First-principles data

Q: What does DFT (PBEsol) give for Ti2FeIr2CoAl2 (P-4m2)?
A: The volume is 13 Å³ per atom.